According to rev-vdW-DF2, S-substitutional Se in freestanding ML 1T-PtS2 (remark: a lower bound, as the guest's own compounds aren't counted; not checked against measurements) has a defect formation energy in the neutral charge state, Pt-rich limit, elemental solid Se reference of -0.40 eV and a defect formation energy in the neutral charge state, S-rich limit, elemental solid Se reference of 0.10 eV.
At the rev-vdW-DF2 level, yttrium atom replacing sulfur in a free-standing 2H-MoS2 monolayer (remark: not checked against measurements) shows a formation energy when neutral (from hcp Y and α-S) of 1.36 eV.
At the DFT-HSE06 level, N on S's site in free-standing monolayer WS2 (2H) under 2% biaxial compression (remark: a lower bound, as the guest's own compounds aren't counted; not checked against measurements) shows a neutral defect formation energy (W-rich, N from N2 gas) of 0.58 eV and a neutral defect formation energy (S-rich, N from N2 gas) of 1.93 eV.
At the DFT-HSE06 level, C on Se's site beside a vacancy of Se across the layer in free-standing monolayer 2H-WSe2 (remark: a lower bound, as the guest's own compounds aren't counted; not checked against measurements) shows a ΔHf of the neutral defect, W-rich, C referenced to graphite of 2.97 eV and a ΔHf of the neutral defect, Se-rich, C referenced to graphite of 4.91 eV.
At the DFT-HSE06 level, Bi adatom on freestanding monolayer 1T-HfSe2 (remark: not checked against measurements) shows an energy of formation when neutral, from solid bismuth of 2.15 eV.
At the DFT-HSE06 level, Bi-site O in free-standing BiOCl single layer (remark: not checked against measurements) shows a formation enthalpy of the neutral defect with respect to O2(g) and Bi(s) of 6.36 eV.
According to rev-vdW-DF2, Ir on Pd's site in free-standing monolayer PdS2 (pentagonal) (remark: not checked against measurements) has a formation energy when neutral (from fcc Ir and fcc Pd) of 1.09 eV.
At the rev-vdW-DF2 level, Mo_S in free-standing monolayer Janus 2H-MoSSe (remark: not checked against measurements) shows an E_f(q = 0) relative to bcc Mo and α-S of 5.52 eV.